DFT results

Crystal & Symmetry & Functional & Volume from machine-learning force field relaxation without DFT refinement [Å³/atom] & Formation energy after relaxation with a machine-learned potential only [eV atom⁻¹] & Energy above hull (E$_{hull}$) from relaxation with only a machine learning interatomic potential [meV/atom] \\
\hline
Mg$_{5}$Ni$_{2}$Co$_{3}$O$_{9}$ & P4/mmm, No. 123 & a learned potential, which relaxed it where DFT didn't & 9.31 & -2.111 & 66 \\
BaPrS$_{2}$F & P4/nmm, No. 129 & the learned potential PET-OMat, at its own relaxed structure and not DFT's & 26.09 & -2.530 & 94 \\
Li$_{4}$FePd$_{5}$ & P$\bar{6}$m2, No. 187 & a learned potential, which relaxed it where DFT didn't & 13.52 & -0.324 & 38 \\
Na$_{3}$Ni$_{4}$As$_{4}$ & P4mm, No. 99 & the learned potential PET-OMATPES, at its own relaxed structure and not DFT's & 18.95 & -0.378 & 45 \\